Task: estimate the DFT-r2SCAN result for a free-standing 1.76 nm thick (110) film of Os2Al3 (space group I4/mmm) (8 atomic layers) (remark: not checked against measurements).
Answer: energy per atom relative to the bulk crystal at 0 K 0.230 eV per atom and energy relative to bulk, normalised to the nominal surface area (T = 0 K) 2.37 J/m2

Q: What does PBEsol on rescaled r2SCAN geometries give for a freestanding [110]-oriented nanowire, 2.3 nm in diameter, of Au (space group #225) (69 atoms per repeat) (remark: not checked against measurements)?
A: The energy per atom relative to the bulk crystal at 0 K is 0.208 eV per atom and the energy relative to bulk, normalised to the nominal surface area (T = 0 K) is 1.11 J/m2.

Q: What does DFT-r2SCAN give for a freestanding [10-10]-oriented nanowire, 0.82 nm in diameter, of TaSi2 (space group #180) (30 atoms per repeat, as Ta10Si20) (remark: not checked against measurements)?
A: The energy per atom relative to the bulk crystal at 0 K is 0.954 eV per atom and the energy relative to bulk, normalised to the nominal surface area (T = 0 K) is 2.16 J/m2.